Computed values

1. orthorhombic K2SiN2 [Ibam, no. 72]: r²SCAN modulus of elasticity in shear 21 GPa, elastic modulus (E) 55 GPa
2. monoclinic nickel metavanadate (NiV2O6) [C2/c, no. 15]: r²SCAN+U modulus of elasticity in shear 36 GPa, elastic modulus (E) 92 GPa
3. tetragonal Fe3Ni12Zn [P4/mmm, no. 123]: r²SCAN modulus of elasticity in shear 102 GPa, elastic modulus (E) 263 GPa
4. tetragonal Sc3Rh4Al [P4/mmm, no. 123]: r²SCAN modulus of elasticity in shear 72 GPa, elastic modulus (E) 189 GPa